Computed values

At the ωB97X-D3(BJ) level, gaseous VCl3(OEt)⁻ (triplet, anion of: trichloro(ethoxo)vanadium) shows a centre-to-ligand V–Cl distance of 2.273 Å, a distance between the vanadium and oxygen atoms of 1.806 Å, a smallest chlorine–vanadium–chlorine angle of 108 °, a ∠(Cl–V–Cl)_max of 111 °, a minimum Cl-V-O angle of 106 ° and a maximum bond angle θ(Cl-V-O) of 113 °.